formula & symmetry & case & method & remark & average outward movement of the atoms coordinating the defect site [Å] & max. displacement of host atoms [Å] \\
\hline
Cu3Ti3S8 & R-3m & neutral V_Cu defect (4-fold site), 28-atom cell & DFT-r2SCAN & - & -0.038 & 0.214 \\
Ca2MnBr6 & P-31m & neutral Br vacancy, 27-atom cell & r2SCAN+rVV10 & - & -0.059 & 0.155 \\
Nb4MoCN4 & P3m1 & neutral Nb vacancy (site 4 of 4), 40-atom cell & DFT-r2SCAN & - & 0.074 & 0.155 \\
FeSeS & P213 & neutral Se_S defect, 24-atom cell & DFT-r2SCAN & - & 0.051 & 0.059 \\
InPd6Ti & P4/mmm & neutral Ti_Pd defect (next to 8 Pd and 4 Ti), 32-atom cell & DFT-r2SCAN & - & 0.001 & 0.144 \\
Au4In2Sb & P21/m & neutral In vacancy (8-fold site), 28-atom cell & DFT-r2SCAN & - & -0.012 & 0.407 \\
Au4CuGa2 & Pbam & neutral Au vacancy (13-fold site), 28-atom cell & DFT-r2SCAN & - & -0.076 & 0.176 \\
ordered HfTa0.5Nb1.5C3 & P-3m1 & neutral Ta_Hf defect, 36-atom cell & DFT-r2SCAN & - & -0.036 & 0.040 \\
Sb2SeTe2 & P21/m & neutral V_Sb defect (next to 1 Se and 5 Te), 40-atom cell & r2SCAN+D3(BJ) & - & -0.058 & 0.218 \\
SnSi10C & Pm & neutral Si_Sn defect, 72-atom cell & DFT-r2SCAN & - & -0.203 & 0.213 \\
Pt3TiS3Se5 & Cm & neutral V_Se defect (site 5 of 5), 24-atom cell & r2SCAN+D3(BJ) & - & 0.015 & 0.054 \\
Tl2LiSbCl6 & C2/m & neutral V_Tl defect, 30-atom cell & DFT-HSE06 & - & -0.078 & 0.328 \\
ordered RuGe0.125Si0.875 & P4/mmm & neutral V_Si defect (site 5 of 5), 32-atom cell & DFT-r2SCAN & - & 0.027 & 0.101 \\
Ca3SbBr3 & Pm-3m & neutral Sb_Br defect, 28-atom cell & DFT-r2SCAN & - & 0.098 & 0.098 \\
ordered GeS0.125Se0.375Te0.5 & Pm & neutral S_Ge defect (site 4 of 8), 32-atom cell & r2SCAN+rVV10 & - & 0.083 & 0.360 \\
Pt6CoMn & P4/mmm & neutral V_Pt defect (next to 4 Mn and 8 Pt), 32-atom cell & DFT-r2SCAN & not the ground state & -0.045 & 0.090 \\